DFT results

| formula | symmetry | system | theory | surface energy γ [J/m^2] |
|---|---|---|---|---|
| Ho<sub>5</sub>SiS<sub>5</sub> | #8 | (10-1) slab | DFT-r2SCAN | 0.7 |
| Hf2ZrCo9 | R-3m | (02-21) surface | DFT-r2SCAN | 2.4 |
| Nb3SeS3 | P63/m | (10-10) surface | r2SCAN+rVV10 | 0.9 |
| AlN | - | (21-30) slab | DFT-r2SCAN | 2.5 |
| KV<sub>3</sub>O<sub>7</sub> | #12 | (001) slab | DFT-r2SCAN | 0.4 |
| Ti<sub>3</sub>Mn<sub>2</sub>In | #123 | (001) slab, spin polarization neglected | DFT-r2SCAN | 1.4 |
| CdZn<sub>3</sub>Te<sub>4</sub> | #121 | (103) slab | DFT-r2SCAN | 0.4 |
| ZnBe3Te4 | P-43m | (210) surface | r2SCAN+rVV10 | 0.7 |
| Ta<sub>4</sub>SiB | #124 | (101) slab | DFT-r2SCAN | 3.2 |
| La9Co2Pb3 | P-3m1 | (0001) surface, no spin | DFT-r2SCAN | 0.6 |
| chalcopyrite BeSiAs<sub>2</sub> | #122 | (101) slab | r2SCAN+rVV10 | 1.2 |
| ZnGaAlTe<sub>4</sub> | #82 | (100) slab | DFT-r2SCAN | 0.4 |
| AgCuIn<sub>2</sub>Te<sub>2</sub>Se<sub>2</sub> | #5 | (001) slab | r2SCAN+rVV10 | 0.5 |
| Cs6Ni5F16 | Cmce | (010) surface | DFT-r2SCAN | 0.2 |
| A15 Zr<sub>3</sub>Au | - | (321) slab | r2SCAN+rVV10 | 2.1 |
| Bi2TeSe2 | Pnma | (301) surface | r2SCAN+rVV10 | 0.3 |